Computed values

DFT-PBEsol predicts that the (110) facet of tetragonal RuRhAl₂ intermetallic in No. 123 (8.4 Å thick film) has a calculated band gap of 0.0 eV.